{"compound": "MoO(PhEt) adsorbed on Mo(110)", "system": "PhEt: ethylbenzene", "method": "rev-vdW-DF2", "C-H bond length within the adsorbate [Å]": 1.16, "Mo-O bond length within the adsorbate [Å]": 2.08}